Crystal & Symmetry & System & Theory & Remark & Result \\
\hline
BaPb2Te3 & P-3m1, trigonal & - & r2SCAN & - & mean electron effective mass 0.21 electron masses \\
MgGa4 & I4/m & - & r2SCAN+D4 & - & volume 17.6 Å³ per atom \\
ordered Cd0.75Zn0.25Se0.25Te0.75 & R3m, rhombohedral & - & LDA & - & hole mass (harmonic mean over directions) 0.128 m_e \\
ScZrGa & P4/nmm, tetragonal & - & mBEEF & - & formation energy -0.43 eV per atom \\
Al6Ge5 & R-3c, rhombohedral & - & r2SCAN & doubtful: two programs disagree under PBEsol & theoretical smallest direct gap 0.963 eV \\
Ga4NP2As & R3m, rhombohedral & - & GFN1-xTB (tight binding) & - & volume 20.5 Å³ per atom \\
Ga2B6N5P3 & P3m1, trigonal & - & HSE06 & doubtful & mean electron effective mass 0.43 electron masses \\
InSbTe3 & P2_1/m, monoclinic & using the BiSbTe3 cell parameters & PBE0 & doubtful & theoretical smallest direct gap 1.416 eV \\
α-ZrCr2 & - & - & r2SCAN & - & formation energy 0.17 eV per atom \\
Mg2PtAuSb2 & P-4m2, tetragonal & - & LDA & - & volume 20.8 Å³ per atom \\
PbZn3Se4 & R3m, rhombohedral & - & PBEsol & doubtful & mean electronic relative permittivity 8.377; long-wavelength refractive index (mean over directions) 2.894 \\
SnPbGe3Si3 & Pm & +2% biaxial strain in the (001) plane, other dimensions held & PET-OMAD-S (machine-learned potential) & - & lowest optical phonon at the zone centre (negative if imaginary) 43.15 cm⁻¹ \\